{"compound": "PbSnO2", "system": "nanosheet", "method": "PBE", "wavenumber of the lowest-lying optical phonon at the Brillouin zone centre (negative if imaginary) [cm^-1]": 89.80}
{"compound": "1T-NiTe2", "method": "LDA", "electronic density of states near the Fermi level (within about 0.2 eV) [states/eV per atom]": 0.524, "average band velocity magnitude at EF [10⁵ m/s]": 6.113}
{"compound": "Te3MoO12", "space_group": "Im-3m", "method": "SCAN", "me* [m₀]": 0.32}
{"compound": "SnSSe", "space_group": "P63mc", "system": "(0001) biaxial strain, ε = -0.8%", "method": "PET-OMat-S+D3(BJ) (machine-learned potential)", "mean atomic volume [Å³/atom]": 23.9}
{"compound": "CdZn2Se2Te", "space_group": "Imm2", "method": "PBEsol", "electronic density of states near the Fermi level (within about 0.2 eV) [states/eV per atom]": 0.257}
{"compound": "PbHgTe2", "space_group": "P3m1", "method": "PET-MAD-S 1.6 (machine-learned potential)", "remark": "without LO-TO splitting", "highest optical phonon frequency at Γ [cm^-1]": 133}
{"compound": "YSc2AlN4", "space_group": "Fmmm", "method": "PET-OMat-S (machine-learned potential)", "formation energy [eV atom⁻¹]": -1.56}
{"compound": "InScN2", "space_group": "Pna21", "system": "under uniaxial strain of -1.2% in the [100] direction", "method": "PET-OMAD-S (machine-learned potential)", "energy difference ΔE with respect to the unstrained lattice [meV per atom]": 0.691, "stress along the uniaxial loading direction (positive for tension) [GPa]": -1.311}
{"compound": "Ti2O3", "space_group": "R-3m", "method": "PBE", "remark": "doubtful", "⟨ε∞⟩": 4.123, "experimental value": "Ti2O3 (R-3c): electronic permittivity 31.2 (in the basal plane, IR reflectance oscillator fit)"}
{"compound": "Sn2InTaO6", "space_group": "P4/mmm", "system": "lattice parameters set to Pb2InTaO6 values", "method": "LDA", "theoretical energy band gap [eV]": 1.53}
{"compound": "Ga3AsSb2", "space_group": "I-4m2", "system": "(001) biaxial strain, ε = +3%", "method": "PBEsol", "a-axis lattice constant [Å]": 4.353, "c-axis length [Å]": 17.32, "mass density [g cm⁻³]": 5.339, "mean distance to the closest neighbouring atom [Å]": 2.595, "shortest Ga–neighbor distance in the first coordination shell [Å]": 2.541, "longest center-to-vertex distance in the Ga coordination polyhedron [Å]": 2.650}
{"compound": "Pb7S4Se3", "space_group": "R-3m", "system": "ordered R-3m structure with 29% unlike-atom pairs", "method": "AM05", "formation energy [eV atom⁻¹]": -0.52}